clean Mo(110), surface Mo atom (bonded to 10 Mo, and to 2 C of the adsorbate; 0.1 Å above the adsorbate-free surface's top heavy atom; one of 2 alike) beside intact adsorbed SiPh(OMe)3, areal coverage of 0.65 per square nanometer | r2SCAN on r2SCAN+rVV10 geometries | initial-state Bader charge of Mo (no core hole): 0.29 e | net Bader charge of the core-ionized molybdenum atom, core-hole charge included: -0.17 e
gaseous PbH, name: lead monohydride | binary-encounter-Bethe (BEB) theory on G0W0 levels//ωB97X-D3(BJ) (remark: not checked against measurements; too low, as an outer core shell is left out) | electron impact energy at maximum σ_ion: 42 eV